Computed values

[DFT-LDA] Y5N4 (space group No. 164), (01-14) facet: specific surface energy = 1.2 J m-2
[r2SCAN meta-GGA] Zn2TiO4 (space group No. 12): net spin moment = 0.0 Bohr magnetons per atom
[r2SCAN meta-GGA] Zr6Ru7Al16 (space group No. 225), (100) facet: specific surface energy = 2.0 J m-2
[AMSET without the carriers' screening of phonons (r2SCAN's bands fitted to HSE06's, with spin-orbit coupling)] orthorhombic MgSiN2 (space group No. 33): hole mobility at 600 K (AMSET) = 6 cm2/V·s, maximum p-type power factor at 600 K from AMSET = 6.3 μW/(cm K²), Seebeck coefficient calculated with AMSET at 600 K and a hole concentration of 10¹⁹ cm⁻³ = 484 uV/K, p-type zT_max at 600 K for an assumed κ_lat = 0.33, μh (AMSET, 600 K, second-best axis) = 4 cm2/V·s, 1/τ_POP (holes, pure crystal, 600 K) = 146.0 per ps